Computed values

Calculations on SiI$_3$ on the Co/Si-terminated (100) surface of CoSi at an initial O coverage of 7.7 atoms nm⁻² (1.17 nm² of surface per periodic cell) with rev-vdW-DF2 (remark: this method missed its lab check on clean surfaces; the surface itself rearranges; the layer rearranges into a lower form than its reference; an adsorbed state may be short-lived; the layer has a lower arrangement that the search missed) yield a change in adsorption energy relative to the clean surface (positive = weaker binding) of 0.46 eV.